First-principles data

Ba3Sn2Ge4 (C2/m) | r²SCAN | atomic volume: 30.6 Å³ per atom
Ca2(SO3)(SO4) (P-1) | r²SCAN | mh* at 17° from [110]: 2.9 mₑ | mh* at 15° from [1−11]: 11 mₑ | mh* at 16° from [011]: 18 mₑ
Ho2SiI2 (R-3m) | r2SCAN+rVV10 | electron effective mass in the ab plane: 0.21 mₑ | effective mass of electrons along the crystallographic c axis: 6.8 mₑ
Tl2CoCl4 (P21/m) | r2SCAN+U+rVV10 | occupied Cl 3p band center relative to the valence band maximum: -2.07 eV